First-principles data

Cs2Rb4ZnFeO5 (space group Cm, monoclinic) by r2SCAN+U → largest sphere-integrated spin magnetisation 3.23 μ_B
CoFeN2 (space group R3m, rhombohedral) by r²SCAN → minimum cobalt–nitrogen bond distance d_min 1.87 Å, minimum iron–nitrogen bond distance d_min 1.87 Å
Hf2NbPd (space group P4/mmm, tetragonal) by r²SCAN → mean atomic volume 18.8 Å³/atom
W5RuIr4 (space group P4/mmm) by r²SCAN → mean interband ε″ (800–2500 nm) 26
Ba2TcO4 (space group I4/mmm) by HSE → calculated bandgap energy 2.91 eV
C15H13ClN4O2 (space group P-1, triclinic) by r2SCAN+rVV10 → minimum hydrogen–oxygen bond distance d_min 0.98 Å, minimum hydrogen–nitrogen bond distance d_min 1.02 Å, minimum carbon–hydrogen bond distance d_min 1.08 Å, minimum carbon–nitrogen bond distance d_min 1.16 Å, minimum carbon–oxygen bond distance d_min 1.24 Å, smallest carbon–carbon separation d_min 1.38 Å
C17H14ClNO2 (space group P-1) by r2SCAN+rVV10 shifted to the HSE06 gap → principal refractive index at 589 nm approximately along b* 1.59, n(589 nm) at 4° from the a axis 1.86, n(589 nm) at 7° from c 2.27
Cu13Fe2Ge2S16 (space group P-43m) by r²SCAN → mean atomic volume 17.5 Å³/atom
MgHfAgIn (space group P4mm, tetragonal) by r²SCAN → minimum magnesium–silver bond distance d_min 2.82 Å, minimum hafnium–silver bond distance d_min 2.97 Å, minimum hafnium–indium bond distance d_min 3.09 Å
K3Np2ZrS6 (space group C2/m, monoclinic) by r2SCAN+rVV10 → Np 6d partial density of states at the Fermi level per eV per Np atom 0.31, Np 5f partial density of states at the Fermi level per eV per Np atom 0.36, Zr 4d partial density of states at the Fermi level per eV per Zr atom 1.61, S 3p partial density of states at the Fermi level per eV per S atom 0.060
PdPtCuSn (space group F-43m) by r²SCAN (remark: elastically unstable) → D_calc 13 g/cc
Cs3YTh2Te6 (space group C2/m, monoclinic) by r2SCAN+rVV10 → principal component of the electric field gradient at the yttrium site -0.67 ×10²¹ V/m², asymmetry parameter of the electric field gradient at Y 0.06
Y3Al4Ge2 (space group C2/m, monoclinic) by r²SCAN → principal component of the electric field gradient at the germanium site -1.78 ×10²¹ V/m², asymmetry parameter of the electric field gradient at Ge 0.23, abs(CQ) for Ge 8.44 MHz, highest zero-field quadrupole resonance frequency of the Ge nuclei 1.40 MHz
Sr4ZnGa3 (space group Imm2, orthorhombic) by r²SCAN → E_form -0.39 eV atom⁻¹
Sc5AuAl4 (space group P4/mmm) by r²SCAN → mean atomic volume 19.3 Å³/atom
CaLa5S6 (space group C2/m, monoclinic) by r2SCAN+rVV10 → Ca 3d partial density of states at the Fermi level per eV per Ca atom 0.20, La 5d partial density of states at the Fermi level per eV per La atom 0.73, La 4f partial density of states at the Fermi level per eV per La atom 0.16, S 3p partial density of states at the Fermi level per eV per S atom 0.052